When Ca₄Ru (Ibam) is calculated with r²SCAN+rVV10, the interband ε2 (0.5 eV) is 37, the interband ε2 (0.75 eV) is 27, the interband ε2 (1 eV) is 18, the interband ε2 (1.25 eV) is 14, the interband ε2 (1.5 eV) is 12 and the interband ε2 (2 eV) is 9.7.
When Ac5Ru2O12 (C2/m) is calculated with r²SCAN, the sizes of spin moments (with spin-orbit coupling, Ru) is 1.33 μB.
We ran r²SCAN on Pd₃Si (Pnma) and found that its elastic constant (C11) is 195 GPa, its elastic constant (C12) is 148 GPa, its elastic constant (C13) is 161 GPa, its elastic constant (C22) is 262 GPa, its elastic constant (C23) is 147 GPa and its elastic constant (C33) is 220 GPa.
When Ge₂IrRuY₂ (Pmc2₁) is calculated with r²SCAN, the unscreened plasma energy of free electrons is 2.30 eV, the least unscreened plasma energy over polarisations is 1.56 eV, the lowest plasmon is 17.00 eV, the sunlight absorbed by an opaque piece is 51 %, the daylight through a 10 nm film is 28 % and the width of hyperbolic range is 0.00 eV.